DFT results

## PtTe (R-3m, No. 166), neutral Te_i center, +1% biaxial (0001) strain, 28-atom supercell, Te-rich conditions
PET-OMAD-S (machine-learned potential) results
defect formation energy: 0.94 eV

## (110) zincblende beryllium telluride surface, slab thickness = 6.0 Å
DFT-HSE06 results
ionization potential (IP): 5.91 eV

## HSi3, neutral V_H center in a sheet, 32-atom supercell
HSE06@PBE results
remark: doubtful
calculated max. energy gap near EF: 0.972 eV

## (001) AuIn4 surface (Ccce, No. 68), slab thickness = 12.8 Å
PBE+D3(BJ) results
workfunction: 3.91 eV

## BKN2Na2 (I4/mmm, No. 139), Cu_Na center, substitution level 1/10
DFT-r2SCAN results
c-axis lattice parameter: 10.18 Å
average nearest-neighbor distance at the 4-coordinate dopant site: 2.210 Å
change in cell volume per atom: 0.859 %

## (111) δ′-Al3Li surface (Pm-3m, No. 221), slab thickness = 9.3 Å
DFT-PBE results
workfunction: 3.95 eV

## Mo2N3Zr (P6322, No. 182)
DFT (LDA) results
ΔHf: -1.17 eV/atom

## ordered GaAs0.5P0.5 (Cm, No. 8)
DFT-PBEsol results
ΔHf: -0.35 eV/atom

## Ca2O6TaV (P4/mmm, No. 123)
DFT-PBE results
crystallographic density Dx: 5.514 g/cm^3
mean NN distance: 2.133 Å
unit-cell parameter a: 5.582 Å
c-axis lattice parameter: 3.944 Å
avg. distance from Ca to its 12 NNs: 2.790 Å

## Al3CoCuRu (Amm2, No. 38)
DFT-PBE results
V/N: 12.8 Å^3/atom

## cadmium(II) bromide, Ga_Cd center in a sheet, substitution level 1/12
DFT-r2SCAN results
calculated max. energy gap near EF: 2.023 eV
calculated E_gap (HOMO-LUMO): 0.599 eV

## Pb3CdSn2Se6 (Cmmm)
DFT-r2SCAN results
density of electronic states g(E) within roughly 0.4 eV on either side of the Fermi level: 0.048 states/eV per atom

## InAlN2 (Pmn21)
DFT-r2SCAN results
remark: doubtful: it includes the strain energy of another functional's geometry
ΔHf: -0.78 eV/atom

## MnP-type PdGe (Pnma), (001) surface, 9.3 Å film
DFT-r2SCAN results
density of electronic states g(E) within roughly 0.2 eV on either side of the Fermi level: 0.469 states/eV per atom

## MgSSe₄Zn₄ (R3m, rhombohedral), Zn-site B (site 2 of 4), 1 in 12
B3LYP+D3(BJ) results
remark: doubtful
total magnetic moment per cell: 0.500 Bohr magnetons
largest local spin magnetic moment μ_spin: 0.055 Bohr magnetons

## rutile VO2 (P42/mnm), (100) surface, 11.4 Å film
MACE-MPA-0 (machine-learned potential) results
surface energy γ: 0.77 J m-2